DFT results

r²SCAN gives beta-MoGe2 (I4/mmm) a density of states N(E) averaged over approximately EF ± 0.4 eV of 0.203 states/eV per atom.
PBEsol+DMFT predicts that NiB (Cmcm) has a largest lasting magnetic moment of any d shell in the paramagnetic regime of 0.028 μ_B, a highest instantaneous on-site magnetic moment of the d electrons of 1.054 μ_B and a quasiparticle mass enhancement 1/Z of 1.164.
SevenNet-l3i5 (machine-learned potential) gives Ni2Au (P-3m1) a C44 of 46.49 GPa, a maximum zone-centre phonon frequency ω_max of the modelled cell of 272.6 cm^-1, a νH of 0.361, a vL (polycrystal) of 4.096 km s⁻¹, an aggregate shear-wave velocity VS of 1.909 km s⁻¹ and a Debye temperature from elastic wave velocities of 266.5 K.
HSE06 gives ordered CaAlGaSn0.5Ge0.5 (Cmmm) (1 + 1 superlattice) a density of states N(E) averaged over approximately EF ± 0.4 eV of 0.342 states/eV per atom.